First-principles data

Formula	Space group	System	Method	Remark	net spin magnetisation per cell [Bohr magnetons]	Largest single-site spin moment (m_max) [Bohr magnetons]
In3GaO6	R3	neutral F interstitial, 40-atom cell	GGA-PBEsol	-	1	0.133
HfSiC2	R3m	neutral Si vacancy, 28-atom cell	GGA-PBEsol	doubtful	0.219	0.028